Computed values

Within a mean-field microkinetic model on optB88-vdW//rev-vdW-DF2 (worse than guessing on published processes), the (MeCp)Ir(CHD)/H$_2$O thermal ALD process for Ir on Ir(100) (doses: 10 Pa for 2 s then 100 Pa for 10 s, with 5 s purges, chd: 1,3-cyclohexadiene) (remark: this model missed its lab check; the precursor already loosens a ligand as it lands; the model has no sink for the precursor's carbon, so any that stays limits growth; no growth of Ir, with solid C favoured; that may be false, as this functional puts deposition too far uphill) is found to have a net per-cycle Ir growth at 100 °C of 0.00 atoms/nm² and a net per-cycle Ir growth at 200 °C of 0.00 atoms/nm². Within a mean-field microkinetic model on RPBE//rev-vdW-DF2 (worse than guessing on published processes), thermal ALD of IrSi on Si-terminated IrSi(011) (axes b < a < c) from IrCp(CO)2, then SiH3CH3 (doses: 10 Pa for 2 s then 100 Pa for 10 s, with 5 s purges) (remark: this model missed its lab check; growth from the precursor alone may be false; the precursor already loosens a ligand as it lands; the model has no sink for the precursor's carbon, so any that stays limits growth; no growth of IrSi; that may be false, as this functional puts deposition too far uphill) is found to have a net per-cycle Ir growth at 100 °C of 0.00 atoms/nm² and a net per-cycle Si growth at 100 °C of 0.00 atoms/nm².